Computed values

r²SCAN run on ordered Ba0.5Sr0.5Al (Cmcm), (1 1 0) surface, t_film = 4.4 Å finished: density of states within about 0.2 eV of the Fermi energy = 0.693 states/eV per atom